Compound	Symmetry	Case	Method	Remark	Substitution energy [eV]
ZrSn3S4Se4	C2/m	As substituting for S (next to 3 Sn), 1 in 8	PET-MAD-S 1.6 (machine-learned potential)	-	1.85
FeCo3Al4	P4/mmm	Pd substituting for Co (site 2 of 2), 1 in 12	MACE-MPA-0 (machine-learned potential)	-	-0.23
Ti4InC2P	P-6m2	Sc substituting for Ti (site 2 of 2), 1 in 16	r²SCAN	-	0.33
MgScCu2	Fm-3m	Sn substituting for Mg, 1 in 8	GGA-PBEsol	-	-0.98
BaSi2	#212	Au_Si, 1 in 16	optB88-vdW	doubtful: it includes the strain energy of another functional's geometry	-1.04
LaCuO3	#167	Nb_Cu, 1 in 8	HSE	doubtful: a missing or small moment may come from starting with too little spin, or none	-10.82
Nb2Pt3S8Se2	#164	Bi_Se, 1 in 6	optB88-vdW	doubtful: it includes the strain energy of another functional's geometry	0.77
Ca2PtAu	#38	Na_Ca (next to 4 Au and 3 Pt), 1 in 12	r2SCAN+SOC	doubtful: it includes the strain energy of another functional's geometry	1.31
AgAl4	#139	Cd_Ag, 1 in 5	PET-OMAD-S (machine-learned potential)	-	0.56
MgSnPAs	#24	Ca_Mg, 1 in 10	AM05	doubtful: it includes the strain energy of another functional's geometry	-0.52
YSi3	#139	vanadium on the Y site (site 2 of 2), 1 in 8	r²SCAN	doubtful	2.77
γ-Ti3O5	#15	Se_O (site 1 of 3), 1 in 20	GGA-PBEsol	-	5.46
Ca2Al2O5	Ima2	Ta substituting for Ca, 1 in 8	BEEF-vdW	doubtful: it includes the strain energy of another functional's geometry	6.50
GaAlAsSb	#156	Ge_Sb (next to 4 Ga), 1 in 9	MACE-MPA-0 (machine-learned potential)	-	0.30
chalcopyrite CuInSe2	I-42d	Cl substituting for Se, 1 in 16	GGA-PBEsol	-	0.60
PdZrWSe6	-	Cl_Se (site 4 of 6) in a sheet, 1 in 18	PET-OMat-S (machine-learned potential)	-	0.01